Calculated properties

| formula | space group | case | measured | functional | remark | result |
|---|---|---|---|---|---|---|
| Ba2O6TiZr | No. 225 | - | - | rigid-ion Morse (force field) | - | volume 13.7 Å³ per atom |
| CoRh | No. 194 | - | - | PET-OMat-S (machine-learned potential) | - | elastic constant C44 82.80 GPa; Poisson's ratio (Hill average) 0.195; longitudinal speed of sound in a polycrystal 5.045 km/s; transverse speed of sound in a polycrystal 3.107 km/s; elastic Debye temperature 437.1 K |
| Al2CuIr | No. 186 | (10-10) facet, slab thickness = 7.2 Å | - | GGA-PBEsol | - | density of states within about 0.2 eV of the Fermi level 0.497 states/eV per atom |
| cinnabar-type CdTe | P3221 | (10-10) surface, 13.3 Å film | CdTe (F-43m): electron affinity 4.28 eV (p-type) | WC | - | electron affinity 3.61 eV |
| ordered MoSe0.75Te1.25 | No. 8 | - | - | LDA | doubtful: it includes the strain energy of another functional's geometry | formation energy -0.40 eV per atom |
| GaVSe4 | C2 | - | - | PBE0 | - | calculated band gap 1.38 eV |
| GeHfO8SiZr | No. 82 | neutral hafnium-site vacancy (V_Hf), cell size N_atoms = 48 | - | GGA-PBEsol | - | net spin moment of the cell 4.002 μB; largest spin moment on one atom 0.434 μB |
| CuS3Ta | No. 62 | (001) facet, slab thickness = 11.7 Å | - | HSE | - | electron affinity 4.96 eV |
| AsCd | No. 61 | (010) facet, slab thickness = 7.8 Å | - | HSE06@PBE | - | calculated band gap 1.24 eV |
| ordered Zr0.5Ti0.5Ge | No. 166 | (11-20) facet, slab thickness = 5.7 Å | - | GGA-PBE | - | density of states within about 0.2 eV of the Fermi level 0.790 states/eV per atom |
| Mo3NbS12V2 | - | freestanding sheet | - | GGA-PBE | doubtful | density of states within about 0.4 eV of the Fermi level 0.477 states/eV per atom |
| NbMo2 | P-3m1 | (10-10) surface, 13.1 Å film | - | MS2 | doubtful: it includes the strain energy of another functional's geometry | surface energy 2.78 J/m² |
| NiAs-type titanium monosulphide | - | (10-10) facet, slab thickness = 5.6 Å | - | GGA-PBEsol | - | surface energy 1.16 J/m² |
| H2MnO2 | - | freestanding sheet | - | GGA-PBEsol | - | ionization energy 1.72 eV |
| ordered Ga0.6Al0.4Sb | No. 160 | (11-20) facet, slab thickness = 8.8 Å | - | PET-MAD-S 1.6 (machine-learned potential) | - | surface energy 0.61 J/m² |
| CdTe3Zn2 | No. 186 | indium at the zinc position (In_Zn) (site 1 of 2), 1-in-12 replacement | - | GGA-PBEsol | doubtful | substitution energy 0.89 eV |
| BiSb3Te6 | No. 8 | freestanding sheet, 1-layer | - | SevenNet-0+D3(BJ) (machine-learned potential) | - | formation energy -0.09 eV per atom |
| zinc-blende aluminium nitride | - | (110) facet, slab thickness = 12.4 Å | AlN (P63mc): ionisation energy 9.5 eV (air-exposed epitaxial film, unchanged after sputter and anneal, synchrotron ARUPS) | GGA-PBEsol | - | ionization energy 5.72 eV |
| zinc-blende cadmium monosulfide | - | (110) facet, slab thickness = 12.4 Å | bulk CdS (sphalerite, F-43m): band gap 2.42 eV (298 K) | GGA-PBE | - | calculated band gap 1.58 eV |
| NbS3TeW | - | freestanding sheet | - | MACE-MPA-0 (machine-learned potential) | - | formation energy -0.74 eV per atom |
| Hg2Te3Zn | No. 44 | (010) facet, slab thickness = 20.0 Å | - | GGA-PBEsol | doubtful: it includes the strain energy of another functional's geometry | surface energy 0.28 J/m² |
| Li2LuBiS4 | C2/m | (010) surface, 7.7 Å film | - | GGA-PBEsol | - | electron affinity 3.09 eV |
| L12 Pd3Fe | Pm-3m | (111) surface, 4.4 Å film | - | CHGNet 0.3.0 (machine-learned potential) | - | surface energy 0.86 J/m² |
| O4TaW | No. 65 | - | - | LDA (VWN) | doubtful: the cell's symmetry or starting geometry may have kept it from a lower structure | density of states within about 0.4 eV of the Fermi level 0.416 states/eV per atom |